* WRu (space group C2/m): DFT (r2SCAN) magnetization M 0.00 μ_B/atom